Calculated properties

- wurtzite ZnO (P63mc), Cu on Zn's site next to a vacancy of O, charge +2, spin 1/2, about Cs symmetry, nucleus: Zn with 4 O at 1.95 to 2.01 Å, 3.15 Å from the atom with the most spin, mean of 2 alike: PBEsol on HSE06 geometries (remark: the isotropic part lacks core polarization) isotropic hyperfine coupling constant of ⁶⁷Zn -0.87 MHz, axial hyperfine parameter b(⁶⁷Zn) (where A∥ = a + 2b) 1.58 MHz